* dissociation of Y(OH)₂⁺ into Y(OH) and OH⁺ in the gas phase: ωB97M-V//ωB97X-D3(BJ) (remark: not checked against measurements) dissociation energy D_0 12.24 eV
* cyclo[CH2CH2CH2CHCHCH] adsorbed on Ru(10-15): optB88-vdW//rev-vdW-DF2 (remark: the same calculation in rev-vdW-DF2 missed its lab check) ΔE_f [CH₄(g)/H₂(g) reference] 3.32 eV
* clean Cu(111) surface versus an a-SiO₂ surface with 4.1 OH groups per nm², initial uptake of tetrakis(dimethylamido)hafnium after the inhibitor pivalic acid (100 Pa; a layer with a one-molecule gap in each cell wherever it stays), precursor partial pressure 10 Pa: transition-state theory on rev-vdW-DF2//r2SCAN+rVV10 (no better than guessing on published processes) (remark: this method missed its lab check on sticking probabilities; first steps on ideal surfaces, not a film's selectivity; one patch of a glass that a learned potential made; the slab has a lower form; this approach missed its lab check on selectivity; uptake on Cu(111) is rough; uptake on SiO2 is rough) log10 uptake rate on Cu(111) minus log10 uptake rate on SiO₂ at 150 °C -5.6
* gaseous CoI3: ωB97M-V//PBE0-D3(BJ) (remark: spin-contaminated; a ground state's spin is unsure; the program warned about an electronic state) electronic ground-state spin multiplicity 3